Simulation summary

With r2SCAN, we obtain for PdIrF6 (P-31c) a calculated band gap Eg of 0.4 eV. With HSE06, we obtain for BiMg2HfO6 (R3) a calculated band gap Eg of 0.9 eV. Calculations on intermetallic La3In4 (#71) with r2SCAN yield a calculated band gap Eg of 0.0 eV. Calculations on MgPd5 (C2/m) with r2SCAN yield a calculated band gap Eg of 0.0 eV. Calculations on the barium silver gold arsenide Ba2AgAuAs2 (#187) with HSE06 yield a calculated band gap Eg of 0.0 eV. Calculations on the strontium cerium copper selenide SrCeCuSe4 (#11) with HSE06 yield a calculated band gap Eg of 0.0 eV. With HSE06, we obtain for KAg2SnF8 (P2/m) a calculated band gap Eg of 1.4 eV. Calculations on the indium chromium vanadium telluride InCr3VTe8 (#160) with HSE06 yield a calculated band gap Eg of 0.0 eV. Calculations on the calcium palladium arsenide Ca3PdAs2 (#62) with r2SCAN yield a calculated band gap Eg of 0.4 eV. With r2SCAN, we obtain for beta′-TiCu4 a calculated band gap Eg of 0.0 eV. With HSE06, we obtain for the lanthanum bismuth chloride La4BiCl5 (#12) a calculated band gap Eg of 0.0 eV. With HSE06, we obtain for the sodium zinc chromium fluoride NaZnCrF6 (#163) a calculated band gap Eg of 6.0 eV. Calculations on the sodium lithium copper fluoride NaLi2CuF6 (#146) with HSE06 yield a calculated band gap Eg of 4.2 eV. Calculations on the calcium rhodium oxide CaRhO3 (#182) with HSE06 yield a calculated band gap Eg of 0.0 eV. With HSE06, we obtain for Li8N2Se (I41md) a calculated band gap Eg of 3.0 eV. Calculations on the strontium manganese sulfide SrMnS2 (#63) with HSE06 yield a calculated band gap Eg of 3.2 eV.